First-principles data

## hexagonal AlN (P6₃mc, no. 186), (101̄0) cleavage with He occupying interstitial sites on the fracture plane, wurtzite-type, He sheet concentration 1.62 nm⁻², i.e. 1 per 4 (1×1) cells of the plane, no net charge, original interplanar gap of 1.79 Å at the cut, each half ending in Al and N, He at the surface following cleavage and relaxation
r2SCAN meta-GGA results
remark: the height means little; the guest has left the surface
height of He above the outermost host atom: 4.38 Å